Simulation summary

## GdNiAl in P-62m
v2-sregTM results
electronic density of states near the Fermi level (within about 0.4 eV): 0.724 states/eV per atom
spin polarization near EF: 1.21 %
highest spin magnetic moment among all atomic sites: 6.870 μ_B